Compound & Space group & Theory & G$_{Hill}$ [GPa] & E$_{VRH}$ [GPa] & ν$_H$ & Longitudinal sound velocity v$_l$ (polycrystalline) [km s⁻¹] & Shear sound speed (polycrystalline) [km s⁻¹] & θ$_D$ from elastic constants [K] \\
\hline
Sc2Cr2CSi2 & C2/m & SevenNet-0 (machine-learned potential) & 31.75 & 86.37 & 0.360 & 5.776 & 2.700 & 373.1 \\